Simulation summary

Boltzmann equation in the hybrid HSE06 run on NaBi2FeO6 (R3) (remark: without scattering by spins) finished: maximum-to-minimum directional phonon thermal conductivity ratio at 300 K from HSE06 = 1.17, smallest principal value of the lattice thermal conductivity tensor at 300 K (HSE06) = 2.68 W/(m·K), direction-averaged lattice thermal conductivity κ_lat at 300 K from the HSE06 phonon BTE = 2.98 W/(m·K)
Boltzmann equation in the hybrid HSE06 run on Mg2ZnTe3 (Cc) finished: maximum-to-minimum directional phonon thermal conductivity ratio at 300 K from HSE06 = 1.12, smallest principal value of the lattice thermal conductivity tensor at 300 K (HSE06) = 10.19 W/(m·K), mean relative phonon linewidth at 300 K (HSE06) = 0.9 %, direction-averaged lattice thermal conductivity κ_lat at 300 K from the HSE06 phonon BTE = 10.67 W/(m·K)
Boltzmann equation in the hybrid HSE06 run on NiV2O6 (P-1) (remark: without scattering by spins) finished: maximum-to-minimum directional phonon thermal conductivity ratio at 300 K from HSE06 = 1.7, smallest principal value of the lattice thermal conductivity tensor at 300 K (HSE06) = 3.25 W/(m·K), direction-averaged lattice thermal conductivity κ_lat at 300 K from the HSE06 phonon BTE = 4.45 W/(m·K)
Boltzmann equation in the hybrid HSE06 run on mcbirneyite (Cu3V2O8) (remark: without scattering by spins) finished: maximum-to-minimum directional phonon thermal conductivity ratio at 300 K from HSE06 = 5.26, smallest principal value of the lattice thermal conductivity tensor at 300 K (HSE06) = 2.10 W/(m·K), direction-averaged lattice thermal conductivity κ_lat at 300 K from the HSE06 phonon BTE = 6.57 W/(m·K)
Boltzmann equation in the hybrid HSE06 run on V2O3F3 (P1) (remark: without scattering by spins) finished: maximum-to-minimum directional phonon thermal conductivity ratio at 300 K from HSE06 = 1.52, smallest principal value of the lattice thermal conductivity tensor at 300 K (HSE06) = 3.67 W/(m·K), direction-averaged lattice thermal conductivity κ_lat at 300 K from the HSE06 phonon BTE = 4.72 W/(m·K)
Boltzmann equation in the hybrid HSE06 run on double perovskite Sr2GdRuO6 (remark: without scattering by spins) finished: maximum-to-minimum directional phonon thermal conductivity ratio at 300 K from HSE06 = 1.19, smallest principal value of the lattice thermal conductivity tensor at 300 K (HSE06) = 2.49 W/(m·K), direction-averaged lattice thermal conductivity κ_lat at 300 K from the HSE06 phonon BTE = 2.72 W/(m·K)